DFT results

Q: What does HSE06 on r2SCAN geometries give for an O atom (bonded to 2 In and 1 Zn; 3.23 Å from the defect) at an O vacancy holding one H (charge +1; as H on metal; the missing O was bonded to 3 In and 1 Ga; nearest metals Ga at 1.9 Å, In at 2.5 Å, In at 2.5 Å, In at 2.6 Å and Ga at 3.3 Å) in low-density a-InGaZnO<sub>4</sub> (ρ = 5.53 g/cm³) (remark: such values missed their lab check; a learned potential made the glass)?
A: The quadrupole coupling C_Q of ¹⁷O is 5.08 MHz.